DFT results

[LAK on r2SCAN geometries] In-Ga-O in the amorphous phase (In:Ga at. ratio 1:2), O atom (bonded to 2 In and 2 Ga; 2.80 Å from the defect) at an O vacancy holding two H (charge 0; as two H on metals; the missing O was bonded to 3 Ga; nearest metals Ga at 1.9 Å, Ga at 2.3 Å, Ga at 2.4 Å, Ga at 2.9 Å and Ga at 3.0 Å) (remark: such values missed their lab check; a learned potential made the glass): ¹⁷O quadrupole coupling C_Q (eQV_zz/h) = 4.15 MHz